Computed values

r²SCAN+D3(BJ) predicts that TiSe3 (Cmcm) (-1.2% biaxial strain in the (010) plane) has a N(E) within ~0.2 eV of EF of 0.103 states/eV per atom, an E(ε) − E(0) of 3.065 meV per atom and an average in-plane stress (tensile positive) of -1.645 GPa.
PET-OMat-S (machine-learned potential) gives V2Cu (P-3m1) a C11 of 216.7 GPa, a C12 of 164.4 GPa, a C13 of 100.2 GPa, a C33 of 273.7 GPa and a C44 of 24.53 GPa.
PBEsol predicts that KZnCoH6 (P312) has an average volume per atom of 10 Å^3/atom.
HSE12s predicts that Sc2CoRh3Sn2 (Fmmm) has a theoretical bandgap energy of 0.0 eV.
EAM (force field) gives Ta2Ni7 (C2/m) a min. optical phonon freq. at Γ (imag. as negative) of 60.20 1/cm.
PBEsol gives Zn5Ir6Al (Immm) a bulk modulus B of 239 GPa.
PBEsol predicts that carbon (C2/m) (ε = +1% along [100], all other strain components zero) has an orientationally averaged effective hole mass (harmonic average) of 0.535 m_e, an E(ε) − E(0) of 2.079 meV per atom and an axial stress under uniaxial loading (tensile positive) of 11.25 GPa. Measurements on unstrained C (diamond, Fd-3m) find a hole mass of 1.1 m_e (300 K).
PBEsol+D3 gives ZnAs2Te (R3m) an orientationally averaged effective hole mass (harmonic average) of 0.226 m_e, an arithmetic mean of the Voigt and Reuss shear moduli of 22.96 GPa, an isotropic Young's modulus in the Voigt–Reuss–Hill (VRH) scheme of 60.87 GPa, a C11 of 87.92 GPa and a C12 of 44.70 GPa.